Simulation summary

Calculations on ZnMgTe₂ (space group P-4m2) with PET-OMat-S (machine-learned potential) yield a Voigt–Reuss–Hill shear modulus of 16.24 GPa, a Hill-averaged Young's modulus of 42.69 GPa, a single-crystal elastic constant C11 of 63.91 GPa, a single-crystal elastic constant C12 of 18.71 GPa, a single-crystal elastic constant C13 of 31.45 GPa and a single-crystal elastic constant C33 of 54.04 GPa.